Computed values

MgGePBi (space group R3m), uniaxial strain ∥ [1-100]: +0.8% / PBE+D3(BJ) (remark: doubtful) / N(E) within ~0.2 eV of EF 0.374 states/eV per atom
δ-tungsten mononitride, uniaxial strain ∥ [1-100]: +3.6% / r2SCAN / N(E) within ~0.2 eV of EF 0.506 states/eV per atom / ⟨vF⟩ 7.035 10⁵ m/s / uniaxial tensile stress (negative in compression) 17.79 GPa
Mn3Co3Ga2N2 (space group Pmmm) / PBE / N(E) within ~0.2 eV of EF 0.858 states/eV per atom / spin polarization around the Fermi energy -1.19 % / largest on-site spin moment 1.240 Bohr magnetons
RuSi2 (space group Fm-3m) / PBE / N(E) within ~0.2 eV of EF 0.771 states/eV per atom / ⟨vF⟩ 5.399 10⁵ m/s